Sr2Ni4SiGe (P21/m) by PET-OMat-S (machine-learned potential) => GH 26.28 GPa, modulus of elasticity (Hill average) 69.41 GPa, highest Gamma-point phonon wavenumber of the calculated cell 378.4 cm⁻¹, νH 0.321, polycrystalline longitudinal elastic wave velocity vl 4.218 km/s, polycrystalline shear wave velocity 2.167 km/s
In2Ni2Na (P-1) by PET-OMat-S (machine-learned potential) => GH 18.07 GPa, modulus of elasticity (Hill average) 48.47 GPa, νH 0.341, polycrystalline longitudinal elastic wave velocity vl 3.524 km/s, polycrystalline shear wave velocity 1.729 km/s, θD from the mean sound velocity 211.8 K
Ti3Ir2RhIn3 (P-62m) by PET-MAD-S 1.6 (machine-learned potential) => GH 47.18 GPa, modulus of elasticity (Hill average) 128.0 GPa, C11 234.5 GPa, C12 178.9 GPa, C13 85.20 GPa, C33 201.2 GPa
Bi2In2Ca (P63/mmc) by PET-OMAD-S (machine-learned potential) => GH 14.71 GPa, modulus of elasticity (Hill average) 38.67 GPa, C11 60.95 GPa, C12 23.81 GPa, C13 23.39 GPa, C33 50.68 GPa
Pb5SnSeTe2S3 (Pm) by PET-OMat-S (machine-learned potential) => GH 15.32 GPa, modulus of elasticity (Hill average) 38.89 GPa, highest Gamma-point phonon wavenumber of the calculated cell 203.2 cm⁻¹, energy relative to the composition-weighted average of SnPb5SeTe5 and SnPb5SeS5 in their Pm forms 34.36 meV/atom, νH 0.269, polycrystalline longitudinal elastic wave velocity vl 2.639 km/s
Ra2TeH2 (I4/mmm) by PET-MAD-S 1.6 (machine-learned potential) => GH 11.74 GPa, modulus of elasticity (Hill average) 31.09 GPa, νH 0.324, polycrystalline longitudinal elastic wave velocity vl 2.680 km/s, polycrystalline shear wave velocity 1.367 km/s, θD from the mean sound velocity 145.6 K
Ga4Co3 (R-3m) by PET-OMat-S (machine-learned potential) => GH 68.09 GPa, modulus of elasticity (Hill average) 175.9 GPa, C11 242.7 GPa, C12 102.8 GPa, C13 83.37 GPa, C33 242.2 GPa
Zn4HgS2Te3 (R3m) by Stillinger-Weber (force field) => GH 27.94 GPa, modulus of elasticity (Hill average) 75.09 GPa, C11 134.5 GPa, C12 69.60 GPa, C13 53.27 GPa, C33 108.0 GPa
RbCsBr2F2 (Cmcm) by LDA => GH 10.57 GPa, modulus of elasticity (Hill average) 28.31 GPa, highest Gamma-point phonon wavenumber of the calculated cell 309.4 cm⁻¹, νH 0.339, polycrystalline longitudinal elastic wave velocity vl 3.136 km/s, polycrystalline shear wave velocity 1.550 km/s
Pb2InGa3O8 (R-3m) by MACE-MPA-0+D3(BJ) (machine-learned potential) => GH 16.90 GPa, modulus of elasticity (Hill average) 48.20 GPa, highest Gamma-point phonon wavenumber of the calculated cell 610.4 cm⁻¹, energy relative to the composition-weighted average of PbIn2O4 and PbGa2O4 in their Fd-3m forms -15.43 meV/atom, νH 0.426, polycrystalline longitudinal elastic wave velocity vl 4.140 km/s
Ag2Al2Se3S (C2) by PET-OMat-S (machine-learned potential) => GH 17.98 GPa, modulus of elasticity (Hill average) 48.55 GPa, highest Gamma-point phonon wavenumber of the calculated cell 397.2 cm⁻¹, energy relative to the composition-weighted average of AgAlS2 and AgAlSe2 in their I-42d forms 2.877 meV/atom, νH 0.350, polycrystalline longitudinal elastic wave velocity vl 4.111 km/s
Sr2PdCuAs4 (Amm2) by PET-OMAD-S (machine-learned potential) => GH 26.55 GPa, modulus of elasticity (Hill average) 70.78 GPa, νH 0.333, polycrystalline longitudinal elastic wave velocity vl 4.083 km/s, polycrystalline shear wave velocity 2.044 km/s, θD from the mean sound velocity 247.2 K